Simulation summary

r²SCAN+rVV10 run on Co in place of Sc at the Al3Sc(111)/2L graphene coincidence interface, most stable site, one solute atom per 0.87 nm², matched at 3:16 surface cells, rotated by 30°, graphene strained by 1.8% and 1.8% (remark: an idealized interface, with no sites tried inside the graphene) finished: shortest Co-Al distance from the solute = 2.48 Å, Bader charge of solute Co = -1.39 e, atomic magnetic moment of the Co solute, Hirshfeld partitioning = 1.32 μB, V_Vor(Co solute) = 18.4 Å3